Computed values

| crystal | symmetry | case | functional | surface energy [J/m2] |
|---|---|---|---|---|
| Zn₁₃InAsS₁₃ | R3, no. 146 | (112̄0) slab | DFT-r2SCAN | 0.69 |